DFT results

a-SiO2, reaction Si-O + HBr → Si-Br + H-O of one molecule with one Si-O bond, for one representative 1.6 Å Si–O bond, attacked Si coordinated by 4 O, leaving O by 2 Si, Si–O–Si angle 165° | rev-vdW-DF2 on r2SCAN+rVV10 geometries (remark: the same calculation in r2SCAN+rVV10 missed its lab check on reaction energies; a learned potential made the glass; the attacked bond doesn't fully break) | ΔE_rxn (vs. free molecule + empty glass, negative = favourable): 1.27 eV
low-density a-InGaZnO4 model with ρ = 5.53 g·cm⁻³, O atom (bonded to 2 In and 1 Ga; 3.34 Å from the defect) at interstitial H (charge -1; as a hydroxyl; nearest metals Zn at 2.3 Å, In at 2.6 Å, Zn at 2.9 Å, In at 2.9 Å and Ga at 2.9 Å) | DFT-r2SCAN (remark: not checked against measurements; a learned potential made the glass; metals trap two of the electrons, and in HSE06 such forms are almost never as stable as charge +1; without the cell's charged background, about 0.2 eV higher per unit of positive charge; with the core hole its sign may differ) | initial-state O 1s core-level binding energy shift relative to the O average in the defect-free film: -0.01 eV | initial-state oxygen 1s core-electron binding energy minus that of the same atom without the defect: -0.10 eV
2H-MoS2, P(S) defect, 2H polytype, experimental lattice constants, charge state -1 | DFT-r2SCAN | q_Bader(Mo) averaged over 3 atoms 2.4 Å from the defect center: 1.15 e | q_Bader(S) averaged over 7 atoms 3.2 Å from the defect center: -0.64 e | q_Bader(S) averaged over 3 atoms 3.5 Å from the defect center: -0.62 e | q_Bader(Mo) averaged over 2 atoms 4.0 Å from the defect center: 1.24 e | q_Bader(S) averaged over 4 atoms 4.5 Å from the defect center: -0.64 e
reaction Ru(Me-amd)2(CO)2* + O* → Ru(CH3NC(CH3)NCH2)(Me-amd)(CO)2* + OH* on Ru(10-11), Me-amd: N,N'-dimethylacetamidinate | r2SCAN+rVV10//rev-vdW-DF2 (remark: the same calculation in rev-vdW-DF2 missed its lab check; a lower path, on which other bonds change too, may exist) | activation energy relative to the separately adsorbed reactants: 1.47 eV
HfO2 (Pca2_1, no. 29), O(i)-O(i) complex, ground-state configuration in each charge state | DFT-HSE06 (remark: not checked against measurements) | Ω_rel for q = +2 with E_F at the valence-band maximum: 17.8 Å^3 | relaxation volume in charge state +2 with the Fermi level at the conduction band minimum: 20.6 Å^3 | slope of defect formation energy vs. (001) biaxial tensile strain, charge state +2, Fermi level at VBM: -279 meV/% | strain sensitivity of the charged-state formation energy at the VBM, q = +2, uniaxial tensile stress along [100], signed per unit tensile strain: -129 meV/%
c-Si, B(Si)-Sb(Si) complex, charge state 0 | DFT-r2SCAN (remark: such values missed their lab check; one k-point can split like atoms by about 0.3 eV; the frozen core may make Si's shifts 10 to 20% too large) | Si 2p ΔBE (initial state, defective minus perfect crystal, 3-atom average at 2.6 Å from the defect center): -0.04 eV | Si 2p ΔBE (initial state, defective minus perfect crystal, 3-atom average at 3.2 Å from the defect center): 0.31 eV | Si 2p ΔBE (initial state, defective minus perfect crystal, 5-atom average at 3.9 Å from the defect center): -0.03 eV | Si 2p ΔBE (initial state, defective minus perfect crystal, 3-atom average at 4.6 Å from the defect center): -0.10 eV | Si 2p ΔBE (initial state, defective minus perfect crystal, 2-atom average at 5.1 Å from the defect center): 0.10 eV